Computed values

reaction Ta(HN(CH3)2)(N(CH3)2)4N* → Ta(N(CH3)2)4N* + HN(CH3)2* on N-terminated ε-TaN(10-11) | rev-vdW-DF2 | Ta-N distance in the transition state (breaking bond) 2.97 Å | magnitude of the transition state's imaginary frequency (rigid slab) 69 cm-1 | net Bader charge on the adsorbate in the transition state -1.09 e | zero-point correction to the forward barrier 0.04 eV